DFT results

crystal & system & method & remark & result \\
\hline
a-In-Ga-O (cation ratio In:Ga = 1:2) & O atom (bonded to 1 In and 2 Ga; to 3 Ga without the defect; 1.69 Å from the defect) at an O vacancy with one H 4.3 Å away (charge +1; as H on metal; the missing O was bonded to 1 In and 2 Ga; the metals nearest to the vacant site are Ga at 1.9 Å, In at 2.0 Å, Ga at 2.3 Å, In at 2.9 Å and Ga at 3.5 Å) & r2SCAN & such values missed their lab check; a learned potential made the glass & C_Q(¹⁷O) 5.88 MHz; electric-field-gradient (EFG) asymmetry η 0.69 \\
a-Ga-Zn-O (cation ratio Ga:Zn = 1:1) & O atom (bonded to 1 Ga and 2 Zn; 1.76 Å from the defect) at an O vacancy (charge +2; the missing O was bonded to 2 Ga and 1 Zn; nearest metals Zn at 2.0 Å, Ga at 2.2 Å, Ga at 2.9 Å, Zn at 3.3 Å and Ga at 3.5 Å) & HSE06 on r²SCAN geometries & such values missed their lab check; a learned potential made the glass & C_Q(¹⁷O) 6.17 MHz \\
non-crystalline In–Ga–Zn oxide with [In]:[Ga]:[Zn] = 5:1:3 & O atom (bonded to 2 In and 2 Zn; 3.46 Å from the defect) at an O vacancy holding one H (charge -1; as H on metal; the missing O was bonded to 4 In; nearest metals In at 1.7 Å, In at 1.8 Å, In at 2.2 Å, In at 2.4 Å and Zn at 3.2 Å) & r2SCAN & such values missed their lab check; a learned potential made the glass; it may ionize in a larger cell; metals trap two of the electrons, and in HSE06 such forms are almost never as stable as charge +1; the sign means little, as η is near 1 & C_Q(¹⁷O) 1.77 MHz; electric-field-gradient (EFG) asymmetry η 0.98 \\
non-crystalline In–Ga–Zn oxide with [In]:[Ga]:[Zn] = 1:2:1 & O atom (bonded to 1 In and 2 Ga; 3.82 Å from the defect) at an O vacancy holding one H (charge -1; as H on metal; the missing O was bonded to 1 In, 1 Ga and 1 Zn; nearest metals Zn at 1.7 Å, Ga at 1.9 Å, In at 2.6 Å, Ga at 3.0 Å and Ga at 3.4 Å) & LAK on r²SCAN geometries & such values missed their lab check; a learned potential made the glass; it may ionize in a larger cell; metals trap two of the electrons, and in HSE06 such forms are almost never as stable as charge +1 & C_Q(¹⁷O) 5.40 MHz \\
non-crystalline In–Ga–Zn oxide with [In]:[Ga]:[Zn] = 2:1:2 & O atom (bonded to 1 In, 1 Ga and 2 Zn at 1.88 to 2.27 Å), non-defective cell, melt-quench realization 5 & r2SCAN & such values missed their lab check; a learned potential made the glass; the sign means little, as η is near 1 & C_Q(¹⁷O) -2.57 MHz; electric-field-gradient (EFG) asymmetry η 0.97 \\
amorphous In-Zn oxide (In:Zn = 1:3) & O atom (of a hydroxyl; neighbours Zn at 2.01 Å (which has 4 O), Zn at 2.01 Å (5 O), Zn at 2.04 Å (4 O); H at 0.971 Å; 0.97 Å from the defect) at interstitial H (charge +1; as a hydroxyl; nearest metals Zn at 2.2 Å, Zn at 2.3 Å, Zn at 2.5 Å, Zn at 2.7 Å and Zn at 2.7 Å) & HSE06 on r²SCAN geometries & such values missed their lab check; a learned potential made the glass & C_Q(¹⁷O) -5.99 MHz; electric-field-gradient (EFG) asymmetry η 0.43 \\
amorphous In-Ga-Zn oxide (In:Ga:Zn = 2:1:3) & O atom (bonded to 1 In and 3 Zn at 1.98 to 2.14 Å), defect-free, quenched sample 6 & r2SCAN & such values missed their lab check; a learned potential made the glass & C_Q(¹⁷O) 2.28 MHz; electric-field-gradient (EFG) asymmetry η 0.09 \\
a-Ga-Zn-O (cation ratio Ga:Zn = 1:2) & O atom (bonded to 1 Ga and 3 Zn; 3.20 Å from the defect) at interstitial H (charge -1; as H on metal; nearest metals Zn at 1.6 Å, Zn at 1.7 Å, Ga at 2.7 Å, Zn at 3.0 Å and Ga at 3.5 Å) & LAK on r²SCAN geometries & such values missed their lab check; a learned potential made the glass; usually not the lowest form at this charge; includes a lasting rearrangement of the glass & C_Q(¹⁷O) 2.55 MHz \\
amorphous form of Ga₂O₃ & O atom (bonded to 3 Ga; 3.63 Å from the defect) at interstitial H (charge +1; as a hydroxyl; nearest metals Ga at 2.4 Å, Ga at 2.4 Å, Ga at 2.6 Å, Ga at 2.7 Å and Ga at 3.4 Å) & HSE06 on r²SCAN geometries & such values missed their lab check; a learned potential made the glass & C_Q(¹⁷O) 7.27 MHz \\
non-crystalline In–Ga–Zn oxide with [In]:[Ga]:[Zn] = 5:1:6 & O atom (bonded to 2 In and 4 Zn at 2.13 to 2.35 Å), non-defective cell, melt-quench realization 7 & r2SCAN & such values missed their lab check; a learned potential made the glass & C_Q(¹⁷O) 2.09 MHz; electric-field-gradient (EFG) asymmetry η 0.79 \\
a-In-Ga-O (cation ratio In:Ga = 2:1) & O atom (bonded to 3 In and 1 Ga; 2.40 Å from the defect) at interstitial H (charge -1; as H on metal; nearest metals Ga at 1.7 Å, In at 1.9 Å, Ga at 3.0 Å, In at 3.2 Å and In at 3.4 Å) & LAK on r²SCAN geometries & such values missed their lab check; a learned potential made the glass; the structure isn't a minimum in HSE06; usually not the lowest form at this charge & C_Q(¹⁷O) -2.22 MHz \\
amorphous In-Ga-Zn oxide (In:Ga:Zn = 1:4:1) & O atom (bonded to 2 Ga and 1 Zn at 1.81 to 2.07 Å), defect-free, quenched sample 3 & r2SCAN & such values missed their lab check; a learned potential made the glass & C_Q(¹⁷O) 6.06 MHz; electric-field-gradient (EFG) asymmetry η 0.20 \\
a-In-Zn-O (cation ratio In:Zn = 1:2) & O atom (bonded to 3 In and 1 Zn; 2.95 Å from the defect) at an O vacancy holding one H (charge -1; as H on metal; the missing O was bonded to 5 Zn; nearest metals Zn at 1.8 Å, Zn at 1.9 Å, Zn at 2.1 Å, Zn at 2.2 Å and Zn at 2.3 Å) & HSE06 on r²SCAN geometries & such values missed their lab check; a learned potential made the glass; it may ionize in a larger cell; metals trap two of the electrons, and in HSE06 such forms are almost never as stable as charge +1 & C_Q(¹⁷O) 2.63 MHz \\
a-In-Ga-O (cation ratio In:Ga = 1:1) & O atom (bonded to 1 In and 2 Ga at 1.84 to 2.23 Å), non-defective cell, melt-quench realization 7 & r2SCAN & such values missed their lab check; a learned potential made the glass & C_Q(¹⁷O) 4.96 MHz; electric-field-gradient (EFG) asymmetry η 0.30 \\
a-Ga-Zn-O (cation ratio Ga:Zn = 2:1) & O atom (bonded to 2 Ga and 1 Zn; 3.22 Å from the defect) at interstitial H (charge -1; as a hydroxyl; nearest metals Ga at 2.4 Å, Zn at 2.5 Å, Zn at 3.1 Å, Ga at 3.1 Å and Zn at 3.2 Å) & LAK on r²SCAN geometries & such values missed their lab check; a learned potential made the glass; it may ionize in a larger cell; metals trap two of the electrons & C_Q(¹⁷O) 4.28 MHz \\
a-Ga-Zn-O (cation ratio Ga:Zn = 5:1) & O atom (bonded to 3 Ga; 3.10 Å from the defect) at an O vacancy (charge +2; the missing O was bonded to 4 Ga; nearest metals Ga at 2.0 Å, Ga at 2.1 Å, Ga at 2.3 Å, Ga at 2.4 Å and Ga at 3.6 Å) & LAK on r²SCAN geometries & such values missed their lab check; a learned potential made the glass & C_Q(¹⁷O) 4.74 MHz \\
non-crystalline In–Ga–Zn oxide with [In]:[Ga]:[Zn] = 1:1:4 & O atom (bonded to 1 In and 3 Zn; 3.00 Å from the defect) at an O vacancy with one H 3.8 Å away (charge -1; as H on metal; the missing O was bonded to 1 In, 1 Ga and 2 Zn; the metals nearest to the vacant site are Zn at 1.6 Å, In at 1.6 Å, Zn at 2.1 Å, Zn at 2.4 Å and Ga at 2.9 Å) & r2SCAN & such values missed their lab check; a learned potential made the glass; it may ionize in a larger cell; metals trap two of the electrons, and in HSE06 such forms are almost never as stable as charge +1 & C_Q(¹⁷O) -0.99 MHz; electric-field-gradient (EFG) asymmetry η 0.21 \\
non-crystalline In–Ga–Zn oxide with [In]:[Ga]:[Zn] = 2:1:1 & O atom (bonded to 1 In, 2 Ga and 1 Zn; 2.73 Å from the defect) at interstitial H (charge -1; as H on metal; nearest metals Ga at 1.6 Å, In at 2.6 Å, Ga at 2.7 Å, Zn at 2.7 Å and Ga at 2.8 Å) & HSE06 on r²SCAN geometries & such values missed their lab check; a learned potential made the glass; usually not the lowest form at this charge & C_Q(¹⁷O) -1.72 MHz \\
a-In-Zn-O (cation ratio In:Zn = 1:5) & O atom (bonded to 4 Zn; 1.71 Å from the defect) at interstitial H (charge -1; as a hydroxyl; nearest metals Zn at 2.4 Å, Zn at 2.4 Å, Zn at 2.4 Å, Zn at 2.6 Å and Zn at 2.7 Å) & LAK on r²SCAN geometries & such values missed their lab check; a learned potential made the glass; metals trap two of the electrons, and in HSE06 such forms are almost never as stable as charge +1; includes a lasting rearrangement of the glass & C_Q(¹⁷O) 3.74 MHz \\
non-crystalline In–Ga–Zn oxide with [In]:[Ga]:[Zn] = 10:1:1 & O atom (bonded to 3 In; 3.67 Å from the defect) at an O vacancy (charge 0; the missing O was bonded to 4 In; nearest metals In at 1.8 Å, In at 2.0 Å, In at 2.4 Å, In at 2.7 Å and In at 3.9 Å) & r2SCAN & such values missed their lab check; a learned potential made the glass & C_Q(¹⁷O) 4.11 MHz; electric-field-gradient (EFG) asymmetry η 0.18 \\
non-crystalline In–Ga–Zn oxide with [In]:[Ga]:[Zn] = 2:3:1 & O atom (bonded to 2 Ga and 1 Zn; to 2 Ga and 2 Zn without the defect; 2.36 Å from the defect) at an O vacancy (charge 0; the missing O was bonded to 1 In and 2 Ga; nearest metals In at 1.3 Å, Ga at 1.8 Å, Ga at 2.4 Å, In at 3.3 Å and Zn at 3.5 Å) & LAK on r²SCAN geometries & such values missed their lab check; a learned potential made the glass & C_Q(¹⁷O) 4.60 MHz \\
non-crystalline In–Ga–Zn oxide with [In]:[Ga]:[Zn] = 3:1:1 & O atom (bonded to 3 In and 1 Zn; 3.89 Å from the defect) at interstitial H (charge -1; as H on metal; nearest metals Zn at 1.7 Å, In at 1.8 Å, Zn at 2.8 Å, Ga at 3.1 Å and In at 3.2 Å) & HSE06 on r²SCAN geometries & such values missed their lab check; a learned potential made the glass; usually not the lowest form at this charge & C_Q(¹⁷O) -2.43 MHz \\
a-In-Ga-O (cation ratio In:Ga = 1:5) & O atom (bonded to 3 Ga; 3.62 Å from the defect) at an O vacancy holding two H (charge +2; as one H on metal and a hydroxyl; the missing O was bonded to 1 In and 2 Ga; nearest metals Ga at 1.8 Å, Ga at 1.9 Å, In at 2.5 Å, Ga at 3.2 Å and Ga at 3.6 Å) & HSE06 on r²SCAN geometries & such values missed their lab check; a learned potential made the glass & C_Q(¹⁷O) 6.31 MHz \\
non-crystalline In–Ga–Zn oxide with [In]:[Ga]:[Zn] = 3:2:1 & O atom (bonded to 2 In and 2 Ga; to 1 In and 2 Ga without the defect; 2.62 Å from the defect) at an O vacancy holding two H (charge 0; as two H on metals; the missing O was bonded to 2 In and 2 Ga; nearest metals Ga at 1.6 Å, Ga at 1.9 Å, In at 2.9 Å, In at 3.4 Å and In at 3.5 Å) & LAK on r²SCAN geometries & such values missed their lab check; a learned potential made the glass; includes a lasting rearrangement of the glass & C_Q(¹⁷O) -3.21 MHz \\